Simulation summary

r²SCAN+rVV10 run on SiH2Cl2 on amorphous SiO2 bearing 2.1 nm⁻² –OSi(CH3)3 and 2.1 nm⁻² OH, associative (non-dissociative) adsorption at 0.69 nm⁻² (remark: not checked against measurements; distant slab atoms move, so it may depend on the cell's size; one small patch, and a learned potential made the glass; the surface is metastable, as it has a lower form) finished: adsorption energy (negative if bound) = -0.47 eV